Simulation summary

| crystal | space group | method | result |
|---|---|---|---|
| SrSnO2 | Pbca | r2SCAN | calculated density 5.33 g/cm3; formation energy ΔE$_{cp}$ relative to the most competing phases 35 meV per atom; E$_{coh}$ 4.96 eV/atom |
| Mn$_{2}$RhCu$_{4}$ | Cmmm, #65 | r2SCAN | bulk modulus B 150 GPa |
| MgBeC | P4/nmm | r2SCAN | net magnetization 0.00 μB per atom |
| PdTe$_{2}$O$_{5}$ | C2/c, #15 | HSE06+D3 | calculated direct band gap 2.66 eV; calculated density 6.43 g/cm3; formation energy ΔE$_{cp}$ relative to the most competing phases 60 meV per atom |